Computed values

We ran rev-vdW-DF2 on OCHCC(O)O adsorbed on Ir(100) (remark: this method missed its lab check) and found that its E_form (ref. H2O(g), CH4(g), H2(g)) is 3.64 eV. We ran rev-vdW-DF2 on SiF3 on the (100) surface of rhodium (remark: this method missed its lab check) and found that its E_form (ref. HF(g), SiH4(g), H2(g)) is -4.99 eV. We ran optB88-vdW//rev-vdW-DF2 on incoming H atom adsorbed on Mo(321) with 1.8 C6H6 per nm² already on the surface (cell cross-section 1.67 nm^2) (remark: the same calculation in rev-vdW-DF2 missed its lab check on clean surfaces) and found that its ΔE_form, H2(g) reference is -0.74 eV. We ran RPBE//rev-vdW-DF2 on AlH(CH3) adsorbed on Al/Ni-terminated NiAl(110) precovered with 3.0 Me-amd per nm² (1.64 nm² cell, Me-amd: N,N'-dimethylacetamidinate) (remark: the same calculation in rev-vdW-DF2 missed its lab check on clean surfaces) and found that its E_f relative to Al(s) and CH4(g) is 0.83 eV. We ran HSE on P substituting for C close to the interface of SiO2 with the polar 4H-SiC surfaces (1.2 Å into the 4H-SiC from interface 1, the Si face, (0001), of 4H-SiC against SiO2, at a site bonded to 4 Si, Fermi level at the VBM of 4H-SiC, against black P and graphite) (remark: one site in one model; includes a wider rearrangement of the stack; its depth differs with its charge; not checked against measurements) and found that its ΔE_f, charge state -1 is 6.73 eV. When interstitial F in amorphous Ga-Zn oxide (Ga:Zn = 5:1) (mean over sites, Fermi level at the conduction band minimum, against ½F2) is calculated with HSE06 (relaxed in HSE06) (remark: a learned potential made the glass; not checked against measurements), the ΔE_f (charge -1) is -3.64 eV. When substitutional In on the P site near the In-terminated InP(001) surface covered with Al2O3 (4.7 Å into the InP from interface 2, the lower cation-terminated (001) face of InP against Al2O3, at a site bonded to 4 In, Fermi level at the VBM of InP, against tetragonal In and black P) is calculated with HSE (remark: one site in one model; includes a wider rearrangement of the stack; not converged with the cell's size; a hybrid's energy for a metal is a doubtful reference; not checked against measurements), the ΔE_f, charge state +4 is 0.99 eV and the ΔE_f, charge state +3 is 1.28 eV. We ran HSE on Al_In near the a-Al2O3/a-In3GaZn2O8 interface (6.6 Å into the amorphous In3GaZn2O8 from interface 1, at a site bonded to 6 O, Fermi level at the VBM of amorphous In3GaZn2O8, against fcc Al and tetragonal In) (remark: one site in one model; a hybrid's energy for a metal is a doubtful reference; not checked against measurements) and found that its ΔE_f, charge state 0 is -3.35 eV. We ran rev-vdW-DF2 on CCHCHCC adsorbed on Al-terminated D023-ZrAl3(110) (remark: this method missed its lab check) and found that its formation energy w.r.t. CH4(g) + H2(g) is 6.82 eV. We ran r²SCAN+rVV10//rev-vdW-DF2 on Al(C2H5)(dmap) adsorbed on Al/Cu-terminated θ-CuAl2(101) (dmap: 1-dimethylamino-2-propoxide) (remark: the same calculation in rev-vdW-DF2 missed its lab check) and found that its formation energy E_f with respect to solid aluminum and gaseous CH4, H2O, NH3 and H2 is 3.16 eV. We ran r²SCAN+rVV10//rev-vdW-DF2 on CHOH* on O-precovered Ru(0001), 9.8 O nm⁻² (cell cross-section 1.02 nm^2) (remark: the same calculation in rev-vdW-DF2 missed its lab check on clean surfaces) and found that its E_form (ref. CH4(g), H2O(g), H2(g)) is 1.41 eV. We ran HSE on a Ge vacancy near the interface of Al2O3 on Ge(001) (3.3 Å into the Ge from interface 1, the upper (001) face of Ge against Al2O3, at a site bonded to 4 Ge, Fermi level at the VBM of Ge, against Ge) (remark: one site in one model; its rebonding leaves an atom further out short of a bond; not converged with the cell's size; not checked against measurements) and found that its ΔE_f, charge state +1 is 2.16 eV.